Computed values

reaction Si3H8* → SiH3SiH2* + SiH3* on Si-terminated PtSi(011) (axes b < a < c) precovered with 15.8 Si per nm², 1.58 nm² cell | r²SCAN+rVV10//rev-vdW-DF2 (remark: the same calculation in rev-vdW-DF2 missed its lab check on clean surfaces' barriers; the search may have missed a lower arrangement of the layer; the clean surface was searched harder than the layer) | energy of the transition state less that on the clean surface, both relative to the gas: 0.56 eV
2H-AlN, pair made of Hf at the Al position and a N vacancy defect, net spin 2 μB at charge 0 and 1 μB at charge -1 | hybrid DFT (HSE06) (remark: the carrier changes its orbital on the way; from an extrapolated curve; such barriers missed their lab check, and real ones can be far lower) | classical capture barrier from the configuration-coordinate curves (electron capture at charge 0): 0.15 eV
C2H6 adsorbate on D0₂₃-type ZrAl3(110), Al termination | rev-vdW-DF2 (remark: this method missed its lab check on binding energies) | harmonic free energy of adsorption at 10 Pa (200 °C): 0.71 eV | harmonic free energy of adsorption at 10 Pa (300 °C): 0.89 eV | harmonic free energy of adsorption at 10 Pa (400 °C): 1.07 eV
amorphous oxide of In and Zn in the atomic ratio 5:1, In atom (with a share of the trapped electrons; neighbours O at 2.13, 2.18, 2.29 and 2.38 Å; nearest metal In at 2.83 Å; 3.25 Å from the defect) at interstitial H (charge -1; as a hydroxyl; nearest metals In at 2.4 Å, Zn at 2.5 Å, In at 2.7 Å, In at 2.9 Å and In at 2.9 Å) | HSE06 ΔSCF on r²SCAN geometries (remark: not checked against measurements; a learned potential made the glass; it may ionize in a larger cell; metals trap two of the electrons, and in HSE06 such forms are almost never as stable as charge +1; without the cell's charged background, about 0.2 eV higher per unit of positive charge) | core-level In 3d binding-energy shift (relative to its element's mean in the defect-free film): -0.18 eV
amorphous oxide of Ga and Zn in the atomic ratio 1:2, O atom (bonded to 1 Ga and 2 Zn at 1.81 to 1.92 Å), defect-free, quenched sample 7 | LAK on r²SCAN geometries (remark: such values missed their lab check; a learned potential made the glass) | quadrupole coupling C_Q of ¹⁷O: 4.06 MHz
α-quartz SiO2 [P3221], vacancy of Si next to interstitial H, net spin 0 μB at charge -1 and 1 μB at charge -2 | DFT (r2SCAN) (remark: a lower electronic state was found; one charge is never the lowest (negative U); one vibration describes it poorly; such values missed their lab check) | Huang Rhys factor (charge -1, from the geometry of charge -2): 44 | effective phonon energy (charge -1, along the -1/-2 configuration coordinate): 44 meV | effective phonon energy (charge -2, along the -1/-2 configuration coordinate): 29 meV
GaAl3P4 [P-43m], In on Al's site, an ordered alloy | DFT (r2SCAN) | Bader charge of the In atom (defect charge 0): 0.96 e
hydroxylated rutile SnO2(110) at terminal and bridging OH coverages of 4.7 and 4.7 per nm², reaction O-H* + Sn(tBu)(NMe2)3 → O-Sn(tBu)(NMe2)2* + HNMe2 (first ligand exchange), 1.29 nm² cell | HSE06-D3(BJ)//r²SCAN+rVV10 (remark: r2SCAN+rVV10 missed its lab check on barriers; no saddle was found; sensitive to the slab's thickness; the barrier from the intact adsorbed state is unknown) | overall barrier (largest rise from any state to a later one, desorption included): 0.74 eV
the reaction Ir(Cp)* + H* → Ir* + CpH* on Ir(100) | rev-vdW-DF2 (remark: this method missed its lab check; only an estimate, as no saddle converged) | activation barrier from the separately adsorbed reactants: 2.25 eV
non-crystalline In2O3, O atom (bonded to 3 In; 3.27 Å from the defect) (the higher in coupling of 2 such) at interstitial H (charge -1; as a hydroxyl; nearest metals In at 2.7 Å, In at 2.8 Å, In at 2.9 Å, In at 3.2 Å and In at 3.7 Å) | DFT (r2SCAN) (remark: such values missed their lab check; a learned potential made the glass; metals trap two of the electrons, and in HSE06 such forms are almost never as stable as charge +1) | quadrupole coupling C_Q of ¹⁷O: 6.24 MHz | field-gradient asymmetry η: 0.13
shorted capacitor of wurtzite Al0.67Sc0.33N (0001) on Mo(110) and under Al(111), 8 cation planes thick, ordered alloy with zigzag chains of the rarer cation, bcc Mo and fcc Al strained to fit the film, abrupt single-domain model, polarized away from the top interface, planes counted from the interface that the polarization points away from | r²SCAN+rVV10 (remark: not checked against measurements; an electrode reconstructed) | out-of-plane polar cation-anion offset in cation plane 1: 0.50 Å | out-of-plane polar cation-anion offset in cation plane 2: 0.52 Å | out-of-plane polar cation-anion offset in cation plane 3: 0.53 Å | out-of-plane polar cation-anion offset in cation plane 4: 0.52 Å | out-of-plane polar cation-anion offset in cation plane 5: 0.52 Å | out-of-plane polar cation-anion offset in cation plane 6: 0.52 Å
bare α-Al2O3(0001), surface Al atom (bonded to 4 O, and to Cl of the adsorbate; 0.8 Å above the adsorbate-free surface's top heavy atom) beside reacted WOCl4 (split into Cl2OW (on Al and O) and 2 × Cl (on Al)), coverage 0.73 per nm² | r²SCAN ΔSCF on r²SCAN+rVV10 geometries (remark: its lab check passed, but had no case like this; other products may be lower) | core-level Al 2p3/2 binding-energy shift (relative to the substrate's own line): 0.09 eV | initial-state part of the Al 2p3/2 shift (relative to the substrate's own line): -0.10 eV | final-state (screening) part of the Al 2p3/2 shift (relative to the substrate's own line): 0.19 eV
amorphous oxide of Ga and Zn in the atomic ratio 2:1, O atom (bonded to 2 Ga and 1 Zn; 2.84 Å from the defect) at an O vacancy with two H 3.4 and 5.8 Å away (charge +2; as one H on metal and a hydroxyl; the missing O was bonded to 2 Ga and 1 Zn; the metals nearest to the vacant site are Ga at 1.7 Å, Ga at 2.0 Å, Zn at 2.2 Å, Ga at 3.3 Å and Zn at 3.4 Å) | DFT (r2SCAN) (remark: not checked against measurements; a learned potential made the glass; includes a lasting rearrangement of the glass; without the cell's charged background, about 0.2 eV higher per unit of positive charge; with the core hole its sign may differ) | initial-state O 1s binding-energy shift (relative to its element's mean in the defect-free film): 0.31 eV | initial-state O 1s binding-energy shift (relative to the same atom without the defect): 0.10 eV
gaseous [LiBr]2, name: lithium bromide dimer | binary-encounter-Bethe (BEB) theory on G0W0 levels//ωB97X-D3(BJ) (remark: not checked against measurements) | total electron-impact ionization cross section at 100 eV: 11.4 Å² | total electron-impact ionization cross section at 200 eV: 8.27 Å² | total electron-impact ionization cross section at 500 eV: 4.56 Å² | total electron-impact ionization cross section at 1000 eV: 2.69 Å²
amorphous indium gallium zinc oxide with an atomic ratio of In:Ga:Zn = 2:3:1, O atom (bonded to 1 In, 1 Ga and 1 Zn; 3.28 Å from the defect) at an O vacancy (charge 0; the missing O was bonded to 1 In and 2 Ga; nearest metals Ga at 1.5 Å, In at 1.9 Å, Ga at 2.4 Å, Ga at 3.3 Å and Ga at 3.7 Å) | LAK on r²SCAN geometries (remark: such values missed their lab check; a learned potential made the glass) | quadrupole coupling C_Q of ¹⁷O: 4.26 MHz
interstitial molecular N2 in amorphous In-Ga-Zn-O with In:Ga:Zn of 5:1:6 | DD-PBE0 (remark: a learned potential made the glass; not checked against measurements; a lower hop is often missed; one hop doesn't show how mobile it is) | standard deviation over sites beside voids of the lowest single-hop barrier (charge 0, N2 moves to another place): 0.36 eV
non-crystalline InGaZnO4, Zn atom (bonded to 4 O; 3.85 Å from the defect) at interstitial H (charge -1; as H on metal; nearest metals In at 1.8 Å, In at 2.2 Å, Zn at 2.4 Å, Ga at 3.1 Å and Ga at 3.3 Å) | DFT (r2SCAN) (remark: not checked against measurements; a learned potential made the glass; usually not the lowest form at this charge; includes a lasting rearrangement of the glass; without the cell's charged background, about 0.2 eV higher per unit of positive charge; with the core hole its sign may differ) | initial-state Zn 1s binding-energy shift (relative to its element's mean in the defect-free film): 0.03 eV | initial-state Zn 1s binding-energy shift (relative to the same atom without the defect): -0.10 eV
HfZrO4 [Cmmm, No. 65], Re at the Zr position | hybrid DFT (HSE06) (remark: spin-orbit coupling matters here, and is left out; less sure for a partly filled d or f shell; the host's gap may be too narrow) | transition level above valence band (+3/+2): 1.68 eV | transition level below conduction band (+3/+2): 3.68 eV | transition level above valence band (+2/+1): 2.18 eV | transition level below conduction band (+2/+1): 3.18 eV | transition level above valence band (+1/0): 2.50 eV | transition level below conduction band (+1/0): 2.86 eV
B1 MgO, pair made of B at the Mg position and F at the O position, charge -1, spin 1/2, about Cs symmetry, nucleus: O with 5 Mg at 1.98 to 2.06 Å, 3.24 Å from the atom with the most spin | r²SCAN on HSE06 geometries | quadrupole coupling eQVzz/h of ¹⁷O: 1.47 MHz | net spin on the atom (in its Voronoi cell): 0.013 electrons
substitutional Fe on the B site (Fe_B) in freestanding monolayer h-BN | hybrid DFT (HSE06) (remark: the spin is unsure; such sites, shapes and spins missed their lab check) | net spin moment (charge +1): 2 μB
aqueous Zr–N bond cleavage by H2O in Zr(OH)3-NHZr(OH)3 (oxidized Zr nitride surface cluster), 3 further explicit waters, in pure water, hydrolysis | ωB97M-V/SMD//B3LYP-D4 (remark: this method missed its lab check; the change with temperature is unreliable; rough, as its top isn't a saddle; the metal has fewer neighbors than in many solids, so may react far more easily than its film; the metal may hold too few waters; ωB97M-V's barriers on metals are below measured ones; forms with a further bridge, which can be much lower, were left out) | Gibbs energy barrier at 80 °C (largest rise from the reactants or any minimum reached first): 55.4 kJ/mol | log10 of the Eyring rate per bond in s⁻¹ (80 °C, in pure water): 4.7 | Gibbs energy barrier at 160 °C (largest rise from the reactants or any minimum reached first): 57.4 kJ/mol | log10 of the Eyring rate per bond in s⁻¹ (160 °C, in pure water): 6.0
ruthenium substituting for scandium at the coincidence interface of Al3Sc(111) with N-terminated wurtzite-type AlN(000-1), one solute atom per 1.16 nm², matched at 4:13 surface cells, rotated by 13.9°, AlN strained by 3.2% and 3.2% | DFT (PBEsol) (remark: the same calculation in r2SCAN missed its lab check; an idealized interface, with no sites tried inside the AlN; the fracture surfaces are metastable; the conductor would break within itself first) | Rice-Wang change in the work of separation per solute atom (negative if embrittling) (solute on the Al3Sc fracture surface): -0.40 eV
V_O near the interface of amorphous Al2O3 deposited on monolayer MoS2, 1.5 Å into the amorphous Al2O3 from interface 1, at a site bonded to 3 Al | HSE06+D3(BJ) (remark: one site in one model) | net spin moment (charge state 0): 0.00 μB | shortest distance across the vacancy, Al-Al (charge state 0): 2.72 Å
tetragonal SrTiO3 [I4/mcm, No. 140], vanadium at the Ti position, charge -1, spin 1, about C1 symmetry, nucleus: Ti with 6 O at 1.85 to 2.04 Å, 3.87 Å from the atom with the most spin | r²SCAN on HSE06 geometries (remark: not checked against measurements; some of the distortion may be the host's own) | quadrupole coupling eQVzz/h of ⁴⁷Ti: -17.3 MHz
4H-SiC [P6_3mc, No. 186], pair made of Be at the Si position and P at the C position, 4H polytype, charge 0, spin 1/2, on the hexagonal site of Si and the quasi-cubic site of C, about C1 symmetry | PBEsol on HSE06 geometries | net spin on all the Be atoms: 0.05 electrons | net spin on all the C atoms: 0.65 electrons | net spin on all the P atoms: 0.18 electrons | net spin on all the Si atoms: 0.12 electrons
Pt replacing one Si atom near the interface of the Si4O5N2/Si(001) stack after H addition, 3.4 Å into the Si from interface 1 | DFT (r2SCAN) (remark: one site in one model; not checked against measurements) | binding energy (positive if bound) relative to a free H atom (Fermi level at the CBM of Si): 2.50 eV
N on O's site in amorphous Ga-Zn oxide (Ga:Zn = 1:1), at an O site originally bonded to Ga at 1.86 Å, Ga at 1.87 Å, Zn at 1.93 Å | HSE06 (relaxed in HSE06) (remark: a learned potential made the glass; not checked against measurements, and a related check on crystals missed; one site in one model) | transition level below conduction band (+1/0): 2.09 eV | transition level below conduction band (0/-1): 1.31 eV | transition level above valence band (+1/-1): 1.47 eV | transition level above valence band (+1/0): 1.09 eV | transition level above valence band (0/-1): 1.86 eV
Sb_Si substitution at a Si dangling bond backed by two C and one N, near the interface of nitridated SiO2 on 4H-SiC(11-20), 0.7 Å into the 4H-SiC from interface 1 | HISS (remark: one site in one model; not checked against measurements) | passivation reaction energy (negative if exothermic) exchanging atoms with rhombohedral Sb and Si (Fermi level at mid-gap of 4H-SiC): 0.50 eV
amorphous oxide of In and Ga in the atomic ratio 2:1, In atom (bonded to 6 O; to 7 O without the defect; 2.41 Å from the defect) at an O vacancy (charge +2; the missing O was bonded to 4 In; nearest metals In at 2.1 Å, In at 2.2 Å, In at 2.4 Å, In at 2.7 Å and In at 3.2 Å) | DFT (r2SCAN) (remark: not checked against measurements; a learned potential made the glass; without the cell's charged background, about 0.2 eV higher per unit of positive charge; with the core hole its sign may differ) | initial-state In 1s binding-energy shift (relative to its element's mean in the defect-free film): -0.09 eV | initial-state In 1s binding-energy shift (relative to the same atom without the defect): -0.06 eV
wurtzite ZnO [P63mc], Cu on Zn's site next to S on O's site, charge +2, spin 1/2, about C1 symmetry, nucleus: O with 4 Zn at 1.97 to 2.00 Å, 2.87 Å from the atom with the most spin | PBEsol on HSE06 geometries | isotropic ¹⁷O hyperfine coupling a: -3.85 MHz | axial ¹⁷O hyperfine coupling b (A∥ = a + 2b): -1.24 MHz | quadrupole coupling eQVzz/h of ¹⁷O: -0.70 MHz | net spin on the atom (in its Voronoi cell): 0.007 electrons
a bilayer of GaSe-type GaInSe2 (Se-In-Ga-Se from the bottom) on ZrSe2 midway between AbC AbbA and AbC BccB stacking, sites lettered from the bottom, anions in capitals, strained to a common lattice | DFT (LDA) (remark: not checked against measurements) | energy relative to AbC AbbA stacking: 26.32 meV per unit cell | interlayer spacing between the facing atomic planes: 3.028 Å | electrostatic potential step (vacuum above minus below): 347.9 mV
bare (001) surface of monoclinic HfO2, Cl atom (in Cl4Si2; bonded to Si; one of 4 alike) of reacted Si2Cl6 (split into Cl4Si2 (on O) and 2 × Cl (on Hf)), coverage 0.95 per nm² | r²SCAN on r²SCAN+rVV10 geometries (remark: the surface is metastable, as it has a lower form; other products may be lower) | Bader charge of Cl (ground state): -0.74 e | Bader charge of Cl (with the core hole, counting its charge): 0.03 e | adsorbate's gain of Bader electrons with the core hole (which overstates the charge transfer): 0.18 | range of the initial-state Cl 2p3/2 shifts over the like atoms (highest less lowest): 0.34 eV